We ran DFT-HSE06 on monoclinic (P21/c) HfO2 with La on 12.5% of the cation sites and compensating vacancies on 3.12% of the O sites (stress-free, one quasi-random Hf28La4O62 cell) and found that its direction-averaged clamped-strain static permittivity is 18.3, its lowest principal low-frequency permittivity at constant strain, electronic plus ionic is 16.0, its middle principal static relative permittivity at fixed strain is 18.6 and its highest principal static k value at fixed strain is 20.3.
We ran RPBE//r²SCAN+rVV10 on the etch step *AuF2 + *F → AuF3(g) (the Au is an adatom, and takes F from the terrace) on Au(111) at a terrace loading of 3.4 F/nm² (cell area 1.16 nm²) (remark: not checked against measurements) and found that its E_rxn to the isolated products is 1.69 eV, its ΔE to the adsorbed final state, prior to desorption is 0.39 eV and its desorption energy of the product molecule is 1.30 eV.
We ran DFT-HSE06 on oxygen at the nitrogen position adjacent to antisite silicon on the nitrogen sublattice (O_N–Si_N) in beta-trisilicon tetranitride (most stable geometry for each charge state) (remark: the supercell may bias an open shell's anisotropy; not checked against measurements) and found that its variation in defect formation energy with Fermi level at the top of the valence band, charge state -1, isotropic volume change of -1.5% is 392 meV, its variation in defect formation energy with Fermi level at the top of the valence band, charge state -1, isotropic volume change of +1.5% is -403 meV, its change in defect formation energy at -2% biaxial strain in the (001) plane for charge state -1, with the Fermi level at the VBM is 297 meV, its strain-induced shift in formation energy for the lowest-energy defect orientation, uniaxial stress along [100], -1% strain, q = -1, EF = E_VBM is -35 meV and its strain-induced shift in formation energy for the lowest-energy defect orientation, uniaxial stress along [100], +1% strain, q = -1, EF = E_VBM is -115 meV.
We ran transition-state theory on optB88-vdW//r²SCAN+rVV10 on the reaction O-H* + HfI4 → O-HfI3* + HI at a full inhibitor layer of butanethiol (bound by BuSH + OH* → C4H9S* + H2O; 3.3 per nm²) on OH-terminated amorphous HfO2 (6.7 OH nm⁻²) (surface cell area 1.19 nm², p = 10 Pa) (remark: not checked against measurements; one patch of a glass that a learned potential made; with estimated vibrations) and found that its log k (base 10, k in s⁻¹) for the surface reaction from the adsorbed state at 250 °C is -0.1.
When a C atom (in CH3; bonded to 3 H, and to 3 Ru of the surface) of reacted AlMe2Cl (split into CH3Al (on Ru), CH3 (on Ru) and Cl (on Ru)) on pristine ruthenium (0001) substrate (coverage 0.99 × 10¹⁴ cm⁻²) is calculated with r²SCAN ΔSCF on r²SCAN+rVV10 geometries (remark: not checked against measurements; other products may be lower), the C 1s binding energy shift relative to C bonded to 3 H and Al in gas-phase AlMe2Cl, with the work function of the adsorbate-free surface added is -0.75 eV, the initial-state part of the C 1s shift (relative to C bonded to 3 H and Al in gaseous AlMe2Cl, after adding the adsorbate-free surface's work function) is 2.51 eV and the final-state (screening) part of the C 1s shift (relative to C bonded to 3 H and Al in gaseous AlMe2Cl, after adding the adsorbate-free surface's work function) is -3.26 eV.
When an O atom (neighbours Zn at 1.91 Å (which has 3 O), Zn at 2.01 Å (4 O), Zn at 2.08 Å (4 O), Zn at 2.11 Å (4 O), Zn at 2.47 Å (5 O)) in amorphous In-Zn oxide (In:Zn = 1:3) (defect-free, quenched sample 3, 1 eV broadening, energy scale calibrated to ZnO's measured peak) is calculated with r²SCAN with a full core hole (remark: such values missed their lab check; a learned potential made the glass), the O K-edge onset energy (σ = 0.25 Mb) is 531.84 eV, the absorption-weighted mean photon energy ⟨E⟩ at the O K edge from 528 to 548 eV is 538.50 eV, the E_peak (O K-edge XAS, peak 1 of 3) is 533.5 eV, the energy position of oxygen K-edge XANES peak 2 of 3 is 543.1 eV and the O K-edge XANES peak position (peak 3 of 3) is 547.2 eV.
We ran HSE06-D3(BJ)//r²SCAN+rVV10 with a ωB97M-V cluster correction on the etch step H(g) → H (on the site's own Si), with the surface's Si-Si (the named bond) parted, which frees SiH2(OH)2 (the first reaction of H• near the Si-Si back bond of (*Si)SiH(OH)2) on Si(111) covered by 1 ML H (one per top Si atom) (cell area 1.15 nm²) (remark: r2SCAN+rVV10 missed its lab check on barriers; another bond may react more easily; semilocal DFT tends to lower or remove radicals' barriers) and found that its intrinsic barrier from the adsorbed state is 0.18 eV, its transition state energy with respect to the separated reactants is 0.32 eV and its overall barrier (largest rise from any state to a later one) is 0.32 eV.
We ran HSE06 ΔSCF on a Si atom (bonded to 3 N at 1.68 to 1.78 Å and 1 Si at 2.30 Å; 0.8 Å into the amorphous Si2N2O from the interface) in a stack of (001)Si/Si2N2O structure (remark: atoms' shifts narrowly missed their lab check; one small model of the interface; the frozen core made Si's shifts 12% too large in test molecules; includes this model's interface dipole) and found that its Si 2p CLS vs. mean BE inside the Si is 1.42 eV.
We ran RPBE on germanium at a substitutional site (Ge_Rh) in elemental rhodium (remark: the same calculation in PBEsol missed its lab check) and found that its trace of the relaxation volume tensor is 0.5 Å³, its biaxial strain coefficient of the formation energy, (111) plane, tensile strain positive is -10 meV/% and its strain derivative of the defect formation energy under uniaxial tension along [100] is -3 meV/%.
We ran ωB97M-V/C-PCM//B3LYP-D4 on the aqueous reaction of H2SO4 with Si(NH2)3–N(SiH3)2 (a molecular model of silicon nitride) to cleave the Si–N linkage (explicit solvation by 3 extra waters, 1 molar etchant in preassociated form, associative channel, distinct from the lowest channel identified) (remark: this method missed its lab check; ωB97M-V's Si-N barriers are far below those from measured etch rates) and found that its ΔG‡ at 25 °C (maximum rise in G from the reactants or any prior minimum) is 87.0 kJ mol⁻¹.
When the reaction ScCl* + F* + HCl(g) → ScCl2* + HF(g) at a top Sc atom (originally bonded to 6 F) on ScF3(100) at its sixfold site (1.62 nm² cell) is calculated with rev-vdW-DF2//r²SCAN+rVV10 (remark: not checked against measurements), the reaction energy of the ligand's uptake is 0.21 eV.
When an In atom (with a share of the trapped electrons; neighbours O at 2.20, 2.21, 2.23 and 2.23 Å; nearest metal In at 2.99 Å; 1.8 Å from the defect) at an O vacancy (charge 0; the missing O was bonded to 4 In; nearest metals In at 1.8 Å, In at 2.2 Å, In at 2.3 Å, In at 2.5 Å and In at 3.7 Å) in amorphous mixed oxide of indium, gallium and zinc in the atomic proportions 5:1:3 is calculated with DFT-r2SCAN (remark: not checked against measurements; a learned potential made the glass; with the core hole its sign may differ), the initial-state In 1s binding energy relative to the average for indium in the defect-free film is 0.31 eV and the defect-induced initial-state shift in the In 1s binding energy of the same atom is 0.15 eV.
We ran LAK on tetragonal Ta2Be [I4/mcm] (remark: not checked against measurements) and found that its total Fermi surface area, summed over both spins is 23.4 Å⁻², its average carrier speed at the Fermi level is 4.53 ×10⁵ m/s and its density of states at the Fermi level is 0.526 states/(eV atom).
We ran HSE06 on r²SCAN geometries on an isolated Ru atom dissolved in borosilicate glass (B/Si = 4/15) (EF = Eg/2 above the VBM) (remark: not checked against measurements; the glass is a bond-switching model) and found that its most stable charge state is 1 e.
When Si3Ge:B (P-4m2, [B] = 7.5×10²⁰ cm⁻³, 2.08% of Si sites) (ordered alloy, periodic array of neutral dopants, site beside 4 Si, at the undoped r2SCAN lattice, site symmetry -42m, no spin-orbit coupling) is calculated with HSE06 on r²SCAN geometries (remark: not checked against measurements; another form is close in energy, and other methods may prefer it), the doping-induced valence band edge shift (aligned at the host cores) is 0.123 eV, the fraction of spectral weight preserved at the valence band edge is 99 %, the fraction of the valence band edge state on boron is 1.9 %, the shift of the conduction band minimum on doping, referenced to the host atomic cores is 0.031 eV, the Bloch spectral weight of the CB edge is 99 % and the B share of the CB edge is 0.0 %.
When GaMe3 adsorbed on bare rutile TiO2(110) (coverage 0.87 per nm², intact) is calculated with r²SCAN+rVV10 (remark: at best metastable, as a reacted form is lower in r2SCAN+rVV10), the shortest bond length between an C atom of the adsorbate and an Ti atom of the surface is 2.72 Å and the largest Δr(Ga–C) upon adsorption is 0.037 Å.
We ran rev-vdW-DF2 on the reaction CH2C* + O* → CHC* + OH* on Co(0001) (remark: this method missed its lab check) and found that its reaction barrier referenced to the separately adsorbed reactants is 1.37 eV.
We ran PBE0-D3(BJ)//ωB97X-D3(BJ) on the NbBr3 + Br⁺ + 2e⁻ channel in the electron ionization of gas-phase NbBr4 (remark: not checked against measurements) and found that its thermochemical threshold at 0 K is 15.27 eV.
We ran DFT-PBEsol on TiO2:Mg (rutile, 1 Mg_Ti + 1 V_O in 8 f.u.) (lowest-energy configuration found, (110) film under +2% biaxial strain, space group P1) (remark: not checked against measurements; for one orientation of the dopants) and found that its ΔE_strain relative to the unstrained structure is 27.9 meV per formula unit and its average in-plane stress (tensile positive) is 6.2 GPa.
When a Zn atom (bonded to 4 O at 1.90 to 2.13 Å) in amorphous In-Ga-Zn oxide (In:Ga:Zn = 2:2:1) (defect-free, quenched sample 5) is calculated with DFT-r2SCAN (remark: such values missed their lab check; a learned potential made the glass), the ⁶⁷Zn quadrupole coupling constant (C_Q) is -34.1 MHz and the quadrupolar asymmetry is 0.64.
We ran ωB97M-V//ωB97X-D3(BJ) on the gas-phase dissociative ionization e⁻ + Ga(NEt2)3 → Ga(NEt2)2⁺ + NEt2 + 2 e⁻ (remark: not checked against measurements) and found that its thermochemical threshold at 0 K is 8.76 eV.
When AuCu3-type ScPd3 is calculated with DFT-HSE06 (remark: not checked against measurements), the ρ₀ × λ, isotropic constant electron mean free path is 15.0 ×10⁻¹⁶ Ω m².
We ran HSE06 + Boltzmann transport with a constant mean free path on Pt2Al [Pnma] (r2SCAN structure, axes b < a < c) (remark: the same calculation in r2SCAN missed its lab check) and found that its Hall carrier density at 295 K from the absolute value of the average Hall coefficient is 5.12 ×10²² cm⁻³ and its μ_Hall/ℓ (T = 295 K, MFP ℓ in nm) is 0.752 cm²/Vs.
When the gas-phase ion-pair formation e⁻ + Hf(OMe)4(CO) → Hf(OMe)4⁻ + CO⁺ + e⁻ is calculated with PBE0-D3(BJ)//ωB97X-D3(BJ) (remark: not checked against measurements), the thermochemical threshold at 0 K is 14.79 eV.
When randomly placed Al vacancies in RhAl [Pm-3m] (6.1 per 100 lattice sites, or 12% of the Al sites, atoms at rest, averaged over directions) is calculated with PBEsol + Kubo-Greenwood (remark: not checked against measurements; over 15% unsure, as the sampled cells differ; the extrapolation to zero broadening is over 20% unsure), the residual electrical resistivity is 22.0 uOhm cm and the residual resistivity per unit defect concentration is 3.6 μΩ cm per % of sites.
We ran DFT-r2SCAN on V_O in a-In-Ga-Zn-O (In:Ga:Zn = 1:4:1) (174-atom supercell, sample 7) (remark: a learned potential made the glass; not checked against measurements) and found that its minimax barrier for long-range diffusion starting at the lowest-energy site, charge state +2 is 1.62 eV.
When Rh ad-cluster of 2 atoms on Ir(111) (lowest-energy structure found, unreacted with the surface) is calculated with DFT-PBEsol (remark: the same calculation in r2SCAN+rVV10 missed its lab check), the binding energy per atom relative to isolated adatoms (positive = bound) is 0.24 eV, the energy required to detach a single atom from the cluster onto the bare surface as an isolated adatom is 0.48 eV, the formation energy per atom relative to the bulk metal is 1.16 eV and the Eb/n relative to isolated gas-phase atoms (positive = bound) is 5.51 eV.
We ran scalar-relativistic LDA on a pair of neutral Se and Os atoms in vacuum (lowest-lying state found, measured from the free-atom dissociation limit) (remark: not checked against measurements) and found that its interatomic potential at 0.35 Å is 8817.4 eV, its interatomic potential at 0.4 Å is 6028.8 eV, its interatomic potential at 0.45 Å is 4251.3 eV, its interatomic potential at 0.5 Å is 3041.1 eV, its interatomic potential at 0.6 Å is 1585.9 eV and its interatomic potential at 0.7 Å is 882.4 eV.
When the etch step PF3(g) → F (on 2 Mg) + PF2 (on 2 Mg and 1 O) (PF3 breaking its P-F bond) on bare (100) surface of MgO (in-plane cell area of 1.41 nm²) is calculated with r²SCAN+rVV10 (remark: not checked against measurements; the product is barely a minimum), the energy of the product state with respect to the non-interacting reactants is -0.31 eV.
We ran DFT-r2SCAN on an O atom (bonded to 3 Ga; 2.73 Å from the defect) at an O vacancy holding one H (charge +1; as H on metal; the missing O was bonded to 4 Ga; nearest metals Ga at 1.8 Å, Ga at 2.0 Å, Ga at 2.2 Å, Ga at 2.2 Å and Ga at 3.3 Å) in amorphous In-Ga-O with In:Ga = 1:2 (remark: such values missed their lab check; a learned potential made the glass) and found that its ¹⁷O quadrupolar coupling constant C_Q is 6.78 MHz and its quadrupolar asymmetry is 0.54.
We ran DFT-HSE06 on Te on O's site in monoclinic ZrO2 [P21/c] (on the O site with 4 Zr neighbours at a mean 2.21 Å, net spin 1 μB at charge +3 and 0 μB at charge +2, in a metastable form at charge +2) (remark: it has rearranged away from the named sites; one charge is never the lowest (negative U); such values missed their lab check) and found that its full width at half maximum of the emission band at 0 K for electron capture at charge +3 is 0.54 eV.
We ran RPBE//rev-vdW-DF2 on the reaction TiF* → Ti* + F* on Si/Ti-terminated C54-TiSi2(131) (axes a < b < c) and found that its transition-state energy relative to the adsorbed reactant is 1.16 eV.